Computed values

## rhombohedral ordered Cd0.2Zn0.8Cl2 [R-3m]
r2SCAN+rVV10 results
E_ST(h⁺): 0.46 eV
STH level depth: 1.91 eV
hole hopping activation energy E_a: 0.07 eV

## GaSb grown in a hydrogen ambient (10^−2 bar, 690 °C, anion share 0.72) with Cd at a doping level of 10^19.35 cm⁻³ and given a post-growth anneal at 450 °C
VASP (PBEsol) results
log10 of the hole concentration in cm⁻³: 19.53
acceptor binding energy: 0.0115 eV
log10 of the compensating charge concentration in cm⁻³: 14.71
chemical-potential supersaturation: -0.467 eV

## NbN/AlN/GaN stack at +0% strain with a 10-ML-thick barrier and In in monolayer 2 of the channel
Our DFT code (PBE) results
remark: planes in order from the GaN
sheet density: 29.1 10¹²/cm²
average barrier height: 1.60 eV
lowest buckling distance among the nitride planes: 0.57 Å
depth of the two-dimensional electron gas: 3.76 Å
subband energy separation: 0.845 eV

## cubic AcPt [Fm-3m]
GGA-PBE results
mean atomic volume: 30.1 Å³/atom